Task: estimate the r2SCAN+rVV10 result for I₂S₂V (space group P-1).
Answer: hole density of states mass 6.3 m_e, effective density of valence states at 300 K 4e+20 per cm³ and distance to the next valence band of its spin 0.05 eV

Q: What does r2SCAN+U+rVV10 give for AgBr₅Mn (space group P1)?
A: The hole density of states mass is 6.3 m_e, the effective density of valence states at 300 K is 4e+20 per cm³ and the distance to the next valence band of its spin is 0.01 eV.

Q: What does r2SCAN+rVV10 give for C₂₂H₂₀Ag₂F₆N₄O₆S₂ (space group P-1)?
A: The hole density of states mass is 14 m_e, the effective density of valence states at 300 K is 1.3e+21 per cm³ and the distance to the next valence band is 0.10 eV.

Q: What does r2SCAN+rVV10 give for C₁₀H₈AgClN₂ (space group C2/c)?
A: The hole density of states mass is 6.7 m_e, the effective density of valence states at 300 K is 4.4e+20 per cm³ and the distance to the next valence band is 0.00 eV.